Within DFT-PBEsol, Rb2NaSbO4 (I-4) is found to have a Voigt–Reuss–Hill shear modulus of 8.42 GPa, a Hill Young's modulus E_H of 23.17 GPa, an elastic stiffness coefficient c11 of 69.97 GPa, an elastic stiffness coefficient c12 of 17.74 GPa and an elastic stiffness coefficient c13 of 27.92 GPa.
Within DFT-HSE06, the Hf-Ta-Al compound HfTaAl (No. 194) is found to have a Voigt–Reuss–Hill shear modulus of 87.92 GPa, a Hill Young's modulus E_H of 221.2 GPa, an elastic stiffness coefficient c11 of 281.0 GPa, an elastic stiffness coefficient c12 of 116.8 GPa, an elastic stiffness coefficient c13 of 57.81 GPa and an elastic stiffness coefficient c33 of 344.9 GPa.
Nb3W2Mo4 (P-3m1) was studied in DFT-PBEsol, where its Voigt–Reuss–Hill shear modulus equals 111.8 GPa, its Hill Young's modulus E_H equals 293.2 GPa, its elastic stiffness coefficient c11 equals 405.5 GPa, its elastic stiffness coefficient c12 equals 174.4 GPa, its elastic stiffness coefficient c13 equals 202.4 GPa and its elastic stiffness coefficient c33 equals 361.6 GPa.
Mg2Cu (Fm-3m) was studied in EAM (force field), where its Voigt–Reuss–Hill shear modulus equals 2.71 GPa, its Hill Young's modulus E_H equals 7.92 GPa, its elastic stiffness coefficient c11 equals 46.41 GPa, its elastic stiffness coefficient c12 equals 29.91 GPa, its elastic stiffness coefficient c44 equals 0.99 GPa and its Poisson's ratio (Voigt–Reuss–Hill average) equals 0.463.
Within PET-MAD-S 1.6 (machine-learned potential), Cu2Ge2PBi3 (No. 5) is found to have a Voigt–Reuss–Hill shear modulus of 15.99 GPa, a Hill Young's modulus E_H of 43.71 GPa, a Poisson's ratio (Voigt–Reuss–Hill average) of 0.367, a longitudinal sound velocity v_l (polycrystalline) of 3.201 km s⁻¹, a transverse wave speed c_T in a polycrystalline solid of 1.469 km s⁻¹ and a θ_D^el of 166.2 K.
Bi2Sr5OSe (No. 123) was studied in DFT-PBEsol, where its Voigt–Reuss–Hill shear modulus equals 26.82 GPa, its Hill Young's modulus E_H equals 66.22 GPa, its elastic stiffness coefficient c11 equals 84.32 GPa, its elastic stiffness coefficient c12 equals 19.60 GPa and its elastic stiffness coefficient c13 equals 21.01 GPa.
Within PET-OMat-S (machine-learned potential), the Ag-Au-Ni-In compound AgAuNiIn (No. 156) is found to have a Voigt–Reuss–Hill shear modulus of 20.60 GPa, a Hill Young's modulus E_H of 57.52 GPa, an elastic stiffness coefficient c11 of 98.36 GPa, an elastic stiffness coefficient c12 of 76.23 GPa, an elastic stiffness coefficient c13 of 91.00 GPa and an elastic stiffness coefficient c33 of 167.4 GPa.
the Ir-Pd compound IrPd (No. 141) (on the lattice of IrNi) was studied in SevenNet-0 (machine-learned potential), where its Voigt–Reuss–Hill shear modulus equals 125.6 GPa, its Hill Young's modulus E_H equals 353.4 GPa, its elastic stiffness coefficient c11 equals 714.9 GPa, its elastic stiffness coefficient c12 equals 594.8 GPa, its elastic stiffness coefficient c13 equals 597.9 GPa and its elastic stiffness coefficient c33 equals 656.2 GPa.